DFT results

[r2SCAN+SOC] Au₂GeSTe₂ (P3m1): volume = 22.3 Å3/atom